Simulation summary

pristine Ru(0001), N atom (in C2H6N; bonded to 2 C, and to 2 Ru of the surface) of reacted Ta(NMe2)5 (split into C8H24N4Ta (on Ru) and C2H6N (on Ru)), coverage = 0.99/nm2
functional: r²SCAN ΔSCF on r²SCAN+rVV10 geometries
remark: its lab check passed, but had no case like this; other products may be lower
Fermi-referenced N 1s XPS binding energy calibrated to a single measured peak: 398.52 eV

diamond (carbon), La substitutional (La<sub>C</sub>)
functional: DFT-HSE06
minimum La–C interatomic distance in charge state +2: 1.90 Å
displacement of La from the lattice site in charge state +2: 0.31 Å
minimum La–C interatomic distance in charge state +1: 1.88 Å
displacement of La from the lattice site in charge state +1: 0.34 Å
minimum La–C interatomic distance in charge state 0: 1.95 Å
displacement of La from the lattice site in charge state 0: 0.22 Å

MoSi2 (I4/mmm), O on Si's site at the stacking fault on (110), with a shift of 1/4[1-11]
functional: RPBE on r²SCAN geometries
remark: not checked against measurements; the reference site may not be converged; a lower structure may be missing
E<sub>seg</sub> at the site nearest the fault plane, negative for binding: -0.536 eV

c-silicon, pair made of a Ge substitutional and an interstitial Fe atom (Ge<sub>Si</sub>–Fe<sub>i</sub>), charge +1, spin 3/2, about Cs symmetry, nucleus: Si with 4 Si at 2.36 to 2.43 Å and 1 Fe at 2.68 Å, 2.68 Å from the atom with the most spin
functional: PBEsol on HSE06 geometries
Voronoi atomic spin population ρ: 0.012 electrons

gaseous In(vinyl)2⁺, singlet, cation of: divinylindium
functional: ωB97X-D3(BJ)
vibrational zero-point energy: 2.297 eV

IGZO (#10), pair made of Al at the Zn position and N at the O position (Al<sub>Zn</sub>–N<sub>O</sub>), defect of net charge 0 at the O position 1.89–1.90 Å from 2 Ga atoms and 1.99–2.34 Å from 2 Zn atoms, row-wise Ga/Zn order
functional: DFT-r2SCAN
remark: such values missed their lab check
initial-state O 1s core-level shift ΔE<sub>B</sub> with respect to the perfect crystal for the atom at 4.0 Å from the defect centre: -0.01 eV
initial-state O 1s core-level shift ΔE<sub>B</sub> with respect to the perfect crystal for the atom at 4.4 Å from the defect centre: -0.10 eV

amorphous In-Ga-O with In:Ga = 1:2, O atom (bonded to 1 In and 2 Ga; 2.84 Å from the defect) at an O vacancy holding one H (charge +1; as H on metal; the missing O was bonded to 4 Ga; nearest metals Ga at 1.8 Å, Ga at 2.0 Å, Ga at 2.2 Å, Ga at 2.2 Å and Ga at 3.3 Å)
functional: DFT-r2SCAN
remark: not checked against measurements; a learned potential made the glass; without the cell's charged background, about 0.2 eV higher per unit of positive charge; with the core hole its sign may differ
initial-state O 1s core-level binding energy shift relative to the O average in the defect-free film: 0.83 eV
initial-state contribution to the O 1s binding energy shift, referenced to the same atom with no defect present: 0.22 eV

gas-phase reaction GaMe2(tBu) → GaMe2 + tBu
functional: a collision-limit estimate on CCSD(T)//PBE0-D3(BJ)
remark: not checked against measurements
log10 of an upper bound on the high-pressure rate constant in s⁻¹ at 200 °C: -11.6
log10 of an upper bound on the high-pressure rate constant in s⁻¹ at 300 °C: -6.3
log10 of an upper bound on the high-pressure rate constant in s⁻¹ at 400 °C: -2.5

gas-phase formation of BCl(CH<sub>3</sub>)<sub>2</sub> and CH<sub>4</sub> from B(CH<sub>3</sub>)<sub>3</sub> and HCl by protonolysis
functional: transition-state theory with Eckart tunneling on r²SCAN-D4//ωB97X-D3(BJ)
remark: the same calculation in ωB97M-V missed its lab check on rates
log10 of the high-pressure-limit rate constant (cm³ molecule⁻¹ s⁻¹) at 100 °C: -21.8
log10 of the high-pressure-limit rate constant (cm³ molecule⁻¹ s⁻¹) at 200 °C: -20.0
log10 of the high-pressure-limit rate constant (cm³ molecule⁻¹ s⁻¹) at 300 °C: -18.8
log10 of the high-pressure-limit rate constant (cm³ molecule⁻¹ s⁻¹) at 400 °C: -17.9

Ti(0001) with its terrace covered by 5.1 Cl per nm², etch step *TiCl2 + *Cl → TiCl3(g) (the Ti is an adatom, and takes Cl from the terrace), surface area of 1.19 nm² per cell
functional: r²SCAN+rVV10
remark: not checked against measurements; r2SCAN+rVV10's magnetism here may be an artefact; the open-shell product is less sure
ΔE<sub>rxn</sub> including desorption of the products: 4.91 eV

substrate-free ZrO<sub>2</sub> film 6 cation layers thick, cut parallel to the (100) plane of the antipolar Pbca crystal, 1 O removed from each face of the 27 Å² slab cell with 2 Cl added for each one, indexed using cell edges of 10.1, 5.3 and 5.1 Å
functional: HSE06 on r²SCAN+rVV10 geometries
remark: not checked against measurements
γ<sub>surf</sub> (mean of both faces, relative to the crystal and free HCl and H2O at 0 K): 0.94 J/m²
ΔE vs. bulk m-phase (P21/c) and free HCl and H<sub>2</sub>O at 0 K: 317.6 meV per cation
parent bulk phase energy with the monoclinic (P21/c) bulk set to zero: 55.1 meV per cation
ΔE<sub>rxn</sub> per O exchanged for 2 Cl (clean-slab reference, HCl consumed, H<sub>2</sub>O formed, negative if favored): -1.351 eV
unsigned vacuum potential jump ΔV<sub>vac</sub> between opposite faces: 0.00 eV
change in ionization potential relative to the bare film (from the bulk VBM, averaged over both surfaces): 1.27 eV

AlCTi<sub>2</sub> MAX phase (#194), (10-10) surface orientation, in-plane transport direction orthogonal to [-12-10], no grain boundaries, purely diffuse surface scattering
functional: r²SCAN + a Boltzmann size-effect model
remark: not checked against measurements; its bulk resistivity comes from a calculation that missed its lab check
line resistivity at 295 K (5 nm CD, aspect ratio 1): 83.9 μΩ cm
line resistivity at 295 K (10 nm CD, aspect ratio 1): 61.7 μΩ cm
line resistivity at 295 K (20 nm CD, aspect ratio 1): 48.1 μΩ cm

gaseous SiH3(OtBu), name: (tert-butoxy)silane
functional: ωB97M-V//ωB97X-D3(BJ)
O 2p character of the vertically ionized orbital: 54 %
C 2p character of the vertically ionized orbital: 22 %
H 1s character of the vertically ionized orbital: 20 %
r<sub>rms</sub> (ionized orbital, vertical ionization): 1.8 Å

B<sub>2</sub>LaOs<sub>2</sub> (#70), relaxed using the r2SCAN functional, a the shortest axis and c the longest
functional: r²SCAN + SOC + Boltzmann transport with a constant relaxation time
remark: the same calculation in r2SCAN missed its lab check on Hall coefficients for a constant mean free path; the mean Hall coefficient's sign depends on the scattering that is assumed; so anisotropic that a polycrystal's value can lie far from the mean
ordinary low-field Hall coefficient R<sub>H</sub> for B ∥ a at 295 K (negative for electrons): -4.45 ×10⁻¹⁰ m³/C
295 K ordinary Hall coeff. (low field, B along b, − for electrons, + for holes): -3.03 ×10⁻¹⁰ m³/C
normal Hall coefficient at 295 K in a weak magnetic field parallel to c (negative for n-type conduction): 0.947 ×10⁻¹⁰ m³/C
ordinary Hall coefficient R<sub>0</sub> in the weak-field limit at 295 K, averaged over directions (negative for electron-like carriers): -2.18 ×10⁻¹⁰ m³/C

third transition state in the aqueous cleavage of the Ge-Ge bond of GeH2F-GeH3 (a cluster model of germanium) by water, 3 further explicit waters, in pure water, associative path; at this point: H transfer
functional: B3LYP-D4/C-PCM
d(Ge–Ge) for the bond to the leaving group: 4.659 Å
absolute value of the imaginary frequency: 769 cm⁻¹

O vacancy with extra NH, near the a-HfO<sub>2</sub>/a-In<sub>2</sub>O<sub>3</sub> interface, 2.4 Å from interface 1 on the amorphous In<sub>2</sub>O<sub>3</sub> side
functional: DFT-HSE06
remark: one site in one model; a lower structure may be missing; the passivant doesn't stay bonded at the defect; includes a wider rearrangement of the stack; not checked against measurements
ΔE<sub>pass</sub> vs. gas-phase N<sub>2</sub> and H<sub>2</sub> molecules, negative if exothermic, E<sub>F</sub> at the mid-gap of a-In<sub>2</sub>O<sub>3</sub>: 0.88 eV
passivation reaction energy (negative if exothermic) from NH<sub>3</sub>, releasing H<sub>2</sub>, Fermi level at mid-gap of amorphous In<sub>2</sub>O<sub>3</sub>: 1.99 eV

dissociative attachment of a free electron to PdF<sub>4</sub> (gas phase, products PdF<sub>3</sub>⁻ and F)
functional: CCSD(T)//ωB97X-D3(BJ)
remark: not checked against measurements; a large triples correction
thermochemical threshold at 0 K: -3.31 eV

hydrogen transfer from adsorbed CH<sub>3</sub>CH(CH<sub>3</sub>)CH<sub>3</sub> to the N-terminated ε-TaN(10-11) surface to form adsorbed CH<sub>3</sub>C(CH<sub>3</sub>)CH<sub>3</sub>
functional: harmonic transition-state theory on optB88-vdW//rev-vdW-DF2
remark: the same calculation in rev-vdW-DF2 missed its lab check on barriers
log10(k<sub>1</sub>/s⁻¹), forward step, T = 200 °C: 7.7
log10(k<sub>1</sub>/s⁻¹), forward step, T = 300 °C: 8.5
log10(k<sub>1</sub>/s⁻¹), forward step, T = 400 °C: 9.1
log10 of the site-normalized backward rate constant in s⁻¹ at unit coverages, 300 °C: 3.9
log10 of the reaction probability per gas-surface collision at 300 °C: -1.1

reaction cyclo[CH(Si)CHCHCHCH]* → (Cp)* + Si* on Si-terminated TaSi2(10-12)
functional: rev-vdW-DF2
remark: not checked against measurements
energy change of the surface reaction, each species adsorbed on its own: 0.34 eV

ruthenium aluminide (#221), randomly located ruthenium vacancy defects (V_Ru), c = 11.8/100 per lattice site, or 24% relative to Ru sites only
functional: r²SCAN on PBEsol geometries
estimated relative weight of Ru states in the Fermi-level PDOS: 98 %
estimated relative weight of Al states in the Fermi-level PDOS: 2 %

the gas-phase reaction SiF(OH)3 → Si(OH)3 + F
functional: CCSD(T)//PBE0-D3(BJ)
bond dissociation enthalpy, ΔH_298: 688.0 kJ/mol

clean GaAs(001)-β2(2×4), reaction PH3(g) → PH2* + H* (dissociative adsorption) at the two atoms of one dimer (bare As and bare As), the dimer is a top one, 2.55 nm² cell
functional: HSE06-D3(BJ)//r²SCAN+rVV10
remark: r2SCAN+rVV10 missed its lab check on barriers
transition-state energy relative to the adsorbed state: 1.63 eV
TS energy vs. separated reactants: 0.70 eV
reverse barrier relative to an intermediate state: 1.18 eV

initially clean amorphous HfO<sub>2</sub> after adsorption of 0.8 HBr/nm², reaction HBr(g) → HBr(surface, split or whole), surface area of 1.20 nm² per cell
functional: r²SCAN+rVV10
remark: not checked against measurements; one patch of a glass that a learned potential made
integral reaction energy at this coverage, averaged from zero coverage: -2.78 eV

the gas-phase reaction WF6(NH2Me) → WF6 + MeNH2
functional: a collision-limit estimate on ωB97M-V//PBE0-D3(BJ)
remark: not checked against measurements; at the collision or kT/h limit
log10 of an upper bound on the high-pressure rate constant in s⁻¹ at 400 °C: 13.1

isolated neutral P–Sb atom pair, collision: head-on, energy: CM frame, electronic state: lowest found
functional: scalar-relativistic MP2
remark: not checked against measurements
minimum approach distance at an energy of 1 eV: 1.758 Å
minimum approach distance at an energy of 3 eV: 1.695 Å
minimum approach distance at an energy of 10 eV: 1.554 Å
minimum approach distance at an energy of 30 eV: 1.345 Å
minimum approach distance at an energy of 100 eV: 1.053 Å
minimum approach distance at an energy of 300 eV: 0.806 Å

amorphous In-Ga-O with In:Ga = 2:1, O atom (bonded to 1 In and 2 Ga; 3.33 Å from the defect) at interstitial H (charge -1; as a hydroxyl; nearest metals In at 2.4 Å, In at 2.6 Å, In at 2.7 Å, In at 2.8 Å and Ga at 3.1 Å)
functional: DFT-r2SCAN
remark: not checked against measurements; a learned potential made the glass; metals trap two of the electrons, and in HSE06 such forms are almost never as stable as charge +1; without the cell's charged background, about 0.2 eV higher per unit of positive charge; with the core hole its sign may differ
initial-state O 1s core-level binding energy shift relative to the O average in the defect-free film: -0.60 eV
initial-state contribution to the O 1s binding energy shift, referenced to the same atom with no defect present: 0.14 eV

t-phase ZrO<sub>2</sub> (space group P42/nmc) with 12.5 cation% Ti, fully relaxed, single Zr<sub>28</sub>Ti<sub>4</sub>O<sub>64</sub> SQS
functional: DFT-PBEsol
remark: not checked against measurements
shortest lattice parameter of the pseudocubic cell: 5.039 Å
intermediate axis length of the pseudocubic unit cell: 5.057 Å
largest of the three pseudocubic cell lengths: 5.213 Å

the gas-phase dissociative electron attachment e⁻ + CCl2Br → CClBr⁻ + Cl
functional: PBE0-D3(BJ)//ωB97X-D3(BJ)
remark: not checked against measurements
thermochemical threshold at 0 K: 1.28 eV

a-Si<sub>3</sub>N<sub>4</sub> with an areal density of 4.3 per nm² for NH<sub>2</sub> and 4.3 per nm² for NH, bis(ethylcyclopentadienyl)ruthenium adsorbed on a full inhibitor layer of butyltrihydroxysilane (bound by Si(nBu)(OH)3 + NH2* → SiC4H11O3* + NH3; 3.4 per nm²), 1.16 nm² surface unit cell, gas-phase pressure of 10 Pa
functional: transition-state theory on rev-vdW-DF2//r²SCAN+rVV10
remark: not checked against measurements; one patch of a glass that a learned potential made; the slab has a lower form; with estimated vibrations
log10 θ<sub>eq</sub> of the intact molecule at 250 °C, neglecting reactions: -6.9

wurtzite AlN with Gd on 16.7% of the cation sites, (0001) film at +1% biaxial strain, one quasi-random Al40Gd8N48 cell, uniform polarization reversal through the layered hexagonal structure
functional: r²SCAN+rVV10
remark: this method missed its lab check; real films switch at far lower fields
forward intrinsic coercive field (maximum-slope estimate from the switching path): 31.6 MV/cm
E<sub>c</sub> (intrinsic, max. path slope, backward): 31.0 MV/cm

B<sub>3</sub>V<sub>2</sub> (#63), (110) surface orientation, in-plane transport direction orthogonal to [001], no grain boundaries, purely diffuse surface scattering
functional: r²SCAN + a Boltzmann size-effect model
remark: not checked against measurements; its bulk resistivity comes from a calculation that missed its lab check
line resistivity at 295 K (5 nm CD, aspect ratio 1): 42.5 μΩ cm
line resistivity at 295 K (10 nm CD, aspect ratio 1): 29.4 μΩ cm
line resistivity at 295 K (20 nm CD, aspect ratio 1): 22.8 μΩ cm

RuSi (Pm-3m), Ru vacancy
functional: PBEsol + dilute-defect thermodynamics
remark: not checked against measurements
low-T effective defect formation energy, E<sub>f</sub>^eff, for the on-stoichiometry crystal: 0.78 eV